{"compound": "Cd2ClP", "system": "atomically thin sheet", "method": "GGA-PBE", "remark": "doubtful: the gap is so narrow that the bands may be crossed or inverted", "computed lowest direct bandgap [eV]": 0.033}
{"compound": "lonsdaleite (C)", "space_group": "P63/mmc", "system": "at 2 GPa", "expt.": "C (diamond, Fd-3m) at ambient pressure: smallest direct gap 7.3 eV (298 K)", "method": "LDA (VWN)", "computed lowest direct bandgap [eV]": 4.943}
{"compound": "AlCu2InO4", "space_group": "P2/m", "method": "GW (G0W0 from PBE)", "computed lowest direct bandgap [eV]": 2.395}
{"compound": "Al4N3P", "space_group": "P-6m2", "method": "PBEsol+D3", "computed lowest direct bandgap [eV]": 1.354}